Compound & Symmetry & Case & Method & Remark & Result \\
\hline
(100) ZrPt$_{7}$Ge$_{2}$ surface & I4/mmm & slab thickness = 6.0 Å & mBEEF & - & electronic density of states near the Fermi level (within about 0.2 eV) 0.506 states/eV per atom \\
IrNiO$_{4}$ & I4$_{1}$md & - & DFT (r2SCAN) & - & electronic density of states near the Fermi level (within about 0.4 eV) 0.453 states/eV per atom; spin polarisation of the electronic states near the Fermi level 15.73 %; max. atomic spin moment m$_{s}$ 1.093 μ_B \\
(0001) Ti$_{6}$Sn$_{2}$O surface & P$\bar{3}$m1 & slab thickness = 18.9 Å & DFT (r2SCAN) & - & work function Φ 4.34 eV \\
BaScIrO6 & P312 & (11-20) surface, 5.3 Å film & DFT-PBEsol & - & E$_{surf}$ 0.67 J/m^2 \\
(11$\bar{2}$0) Ga$_{3}$Al$_{2}$PSb$_{4}$ surface & R3m & slab thickness = 4.2 Å & DFT (r2SCAN) & - & E$_{surf}$ 0.46 J/m^2 \\
Ge$_{2}$SeTe & Pmc2$_{1}$ & - & SCAN & doubtful: it includes the strain energy of another functional's geometry & formation energy -0.07 eV atom⁻¹ \\
NaScS2 & R-3m & (11-20) surface, 3.7 Å film & DFT (r2SCAN) & - & E$_{surf}$ 0.64 J/m^2 \\
(010) LiCdInSe$_{3}$ surface & Cm & slab thickness = 4.2 Å & vdW-DF-C09 & - & electron affinity 3.72 eV \\
Y$_{2}$AgCu$_{4}$Ga$_{3}$ & P$\bar{4}$m2 & neutral Y-site vacancy ($\mathrm{V_{Y}}$), supercell size: 30 atoms & BEEF-vdW & - & electronic density of states near the Fermi level (within about 0.4 eV) 0.528 states/eV per atom \\
K$_{2}$HN$_{3}$C$_{3}$O$_{3}$ & Cmcm & Si incorporated on the C sublattice ($\mathrm{Si_{C}}$) (site 2 of 2), 1 in every 6 substituted & hybrid DFT (HSE06) & - & length of lattice vector a 13.66 Å; b 6.732 Å; c-axis length 7.031 Å; average nearest-neighbor distance at the 3-coordinate dopant site 1.616 Å; ΔV$_{atom}$/V$_{atom}$ 5.034 % \\
PtPd3P & C2/m & Zn substituting for Pt, 1 in 6 & MACE-MPA-0 (machine-learned potential) & - & ΔE$_{sub}$ -0.18 eV \\
Ru$_{4}$Ir & R$\bar{3}$m & neutral N interstitial ($\mathrm{N_{i}}$), Ru-rich case, periodic cell with 35 atoms & r2SCAN+D3(BJ)-ATM+SOC & - & formation energy E$_{f}$ 0.47 eV \\
Sr$_{2}$Mg$_{4}$Sn$_{3}$Ge & C222 & - & DFT (r2SCAN) & - & electronic density of states near the Fermi level (within about 0.4 eV) 0.231 states/eV per atom \\
(10$\bar{1}$0) Sn$_{2}$NiF$_{6}$ surface & P$\bar{3}$ & slab thickness = 10.1 Å & HSE03 & - & ionization energy 6.88 eV \\
ThSb & Pm$\bar{3}$m & - & hybrid DFT (HSE06) & - & electronic density of states near the Fermi level (within about 0.2 eV) 0.829 states/eV per atom; average band velocity magnitude at E$_{F}$ 4.883 10⁵ m/s \\
SrNbIr & P4/nmm & W incorporated on the Nb sublattice ($\mathrm{W_{Nb}}$), 1 in every 8 substituted & rev-vdW-DF2 & - & electronic density of states near the Fermi level (within about 0.4 eV) 0.778 states/eV per atom \\
KHBr2 & I4/mcm & (100) surface, 7.3 Å film & DFT (LDA) & - & computed VBM–CBM gap 4.53 eV \\
SnSi$_{6}$ & C2/m & neutral Si-site vacancy ($\mathrm{V_{Si}}$) (site 6 of 6), Sn-rich case, periodic cell with 42 atoms & DFT-PBEsol & - & formation energy E$_{f}$ 1.85 eV \\
In$_{2}$S & R$\bar{3}$m & neutral In self-interstitial ($\mathrm{In_{i}}$), In-rich case, periodic cell with 24 atoms & PET-OMAD-S (machine-learned potential) & - & formation energy E$_{f}$ 0.80 eV \\
VNbMo$_{2}$O$_{10}$ & P4mm & neutral O-site vacancy ($\mathrm{v_{O}}$) (next to 1 Mo and 1 Nb), supercell size: 28 atoms & PBEsol+DMFT & - & maximum PM-phase persistent d-shell moment 0.739 μ_B; maximum equal-time d-shell moment 1.645 μ_B \\
V$_{3}$Cr$_{3}$Mn$_{2}$ & Pmmm & neutral vanadium-site vacancy ($\mathrm{v_{V}}$) (site 3 of 3), relative to the pure elements, supercell of 32 atoms & hybrid DFT (HSE06) & doubtful: it includes the strain energy of another functional's geometry & formation energy E$_{f}$ 5.29 eV \\
Hf$_{3}$Rh$_{3}$Ni$_{2}$B & P$\bar{6}$2m & neutral Rh-on-Hf antisite defect ($\mathrm{Rh_{Hf}}$), relative to the pure elements, supercell of 27 atoms & DFT (LDA) & doubtful: it includes the strain energy of another functional's geometry & formation energy E$_{f}$ 1.93 eV \\
Ti$_{3}$TaMo$_{8}$ & Immm & W incorporated on the Mo sublattice ($\mathrm{W_{Mo}}$) (next to 4 Mo, 1 Ta and 3 Ti), 1 in every 24 substituted & DFT (r2SCAN) & - & ΔE$_{sub}$ 0.15 eV \\
Zr$_{7}$Te & Fm$\bar{3}$m & neutral H interstitial ($\mathrm{H_{i}}$), supercell size: 32 atoms & DFT-PBEsol & - & electronic density of states near the Fermi level (within about 0.4 eV) 1.117 states/eV per atom \\
NiAl & P-3m1 & Ga substituting for Al (next to 9 Al and 3 Ni), 1 in 27 & TM & doubtful: it includes the strain energy of another functional's geometry & ΔE$_{sub}$ -0.08 eV \\
Pb2CdSTe2 & P-3m1 & (10-10) surface, 11.3 Å film & MS1 & - & ionization energy 4.55 eV \\
In$_{4}$Se$_{3}$S$_{2}$ & C2/m & - & DFT-PBEsol & - & electronic density of states near the Fermi level (within about 0.4 eV) 0.239 states/eV per atom; polycrystalline shear modulus in the Voigt-Reuss-Hill approximation 25.00 GPa; E$_{Hill}$ 63.70 GPa; Poisson's ratio ν$_{H}$ in the Hill approximation 0.274 \\
ZrTi$_{2}$V$_{3}$C$_{6}$ & P$\bar{1}$ & - & MGGAC & - & electronic density of states near the Fermi level (within about 0.4 eV) 0.389 states/eV per atom \\
(110) Sr$_{4}$SSe$_{3}$ surface & P2/c & slab thickness = 11.0 Å & vdW-DF3-opt1 & - & computed VBM–CBM gap 2.43 eV \\
Cu2SnTe3 & Imm2 & - & DFT-PBEsol & - & electronic density of states near the Fermi level (within about 0.2 eV) 0.152 states/eV per atom \\
L12 NbRh$_{3}$ & - & - & DFT (LDA) & doubtful: the average over energy may be far from the value at the Fermi level itself, and can even change the other way & electronic density of states near the Fermi level (within about 0.4 eV) 0.592 states/eV per atom \\
Mg2RuH6 & Fm-3m & (111) surface, 15.2 Å film & DFT-PBEsol & - & E$_{surf}$ 0.56 J/m^2 \\